Calculated properties

Calculations on hafnium at the Σ5 (210)[001] symmetric tilt grain boundary in fcc rhodium (one solute atom per 0.81 nm²) with DFT (PBEsol) (remark: only its sign in r2SCAN was checked against measurements) yield a Δ(2γ_int) per solute atom in the Rice-Wang model, solute at its most stable site on either fracture surface (negative = embrittling) of 0.24 eV.

With DFT (PBEsol), we obtain for W substituting for Co at the Σ3 (112)[1-10] symmetric tilt grain boundary in fluorite CoSi2 (one solute atom per 1.04 nm²) (remark: not checked against measurements; the fracture surfaces are metastable; a lower, rearranged form isn't counted) a Rice-Wang ΔW_sep per solute, no solute migration to a better surface site after cleavage (< 0 embrittling) of 0.04 eV.